## pristine Cu(111), reaction HfCp(NMe2)3 → C11H22HfN3* + H* (by C-H scission; HfCp(NMe2)3 = (cyclopentadienyl)tris(dimethylamido)hafnium) at a full inhibitor layer of hexafluoroacetylacetone (enol) (bound by Hhfac → C5HO2F6* + ½ H2; 2.7 per nm²), less one molecule per cell,, A = 1.48 nm², P = 10 Pa
transition-state theory on optB88-vdW//r2SCAN+rVV10 results
remark: not checked against measurements; a product has no bond to the surface, and might desorb; an unconfirmed saddle; assumes that the H is carried off; the inhibitors move aside, over an unknown barrier; with estimated vibrations
log10(r_net / s⁻¹) per site at 150 °C, competing reactions neglected: 4.1
log10(r_net / s⁻¹) per site at 250 °C, competing reactions neglected: 4.1
log10(r_net / s⁻¹) per site at 350 °C, competing reactions neglected: 3.9